Calculated properties

At the r2SCAN+rVV10 level, a neutral molybdenum vacancy (VMo) in monoclinic tantalum molybdenum selenide TaMoSe4 (Cm) (36 atoms per supercell) shows an average outward displacement of the defect's nearest neighbors of -0.171 angstrom and a largest displacement magnitude among host-lattice atoms of 0.488 angstrom.

At the rev-vdW-DF2 level, a neutral oxygen vacancy (VO) (site 2 of 2) in monoclinic NiPO3 (C2/m) (30 atoms per supercell) (remark: not the ground state) shows an average outward displacement of the defect's nearest neighbors of 0.139 angstrom and a largest displacement magnitude among host-lattice atoms of 1.334 angstrom.

At the GGA-PBE level, a neutral sulfur antisite on the tin site (SSn) in cubic SnS2 (tin(IV) sulfide) (Fd-3m) (48 atoms per supercell) shows an average outward displacement of the defect's nearest neighbors of -0.119 angstrom and a largest displacement magnitude among host-lattice atoms of 0.134 angstrom.

At the r²SCAN level, a neutral N vacancy (site 1 of 4) in YSc5N6 (P2/m) (24-atom cell) shows an average outward displacement of the defect's nearest neighbors of 0.072 angstrom and a largest displacement magnitude among host-lattice atoms of 0.086 angstrom.

At the GGA-PBE level, a neutral niobium antisite on the titanium site (NbTi) in trigonal titanium tantalum niobium carbide TiTaNbC3 (P3m1) (24 atoms per supercell) shows an average outward displacement of the defect's nearest neighbors of 0.018 angstrom and a largest displacement magnitude among host-lattice atoms of 0.020 angstrom.

According to r²SCAN, a neutral O vacancy (next to 2 W) in HfWO5 (C2) (28-atom cell) has an average outward displacement of the defect's nearest neighbors of 0.288 angstrom and a largest displacement magnitude among host-lattice atoms of 0.328 angstrom.

At the GGA-PBE level, a neutral Se vacancy (site 2 of 5) in TeSe5 (P1) (30-atom cell) (remark: doubtful) shows an average outward displacement of the defect's nearest neighbors of 0.334 angstrom and a largest displacement magnitude among host-lattice atoms of 0.838 angstrom.

At the LDA level, a neutral manganese antisite on the lithium site (MnLi) (site 2 of 3) in monoclinic Li2MnO3 (36 atoms per supercell) shows an average outward displacement of the defect's nearest neighbors of -0.055 angstrom and a largest displacement magnitude among host-lattice atoms of 0.093 angstrom.